Computed values

At the PET-MAD-S 1.6+D3(BJ) (machine-learned potential) level, Sn substituting for Al (site 1 of 7) in GaAl7P7As (space group Cm) (1 in 14) shows a ΔE_sub of 1.4 eV. At the BEEF-vdW level, In substituting for Ge in L12 Ni3Ge (space group Pm-3m) (1 in 8) shows a ΔE_sub of 1.1 eV.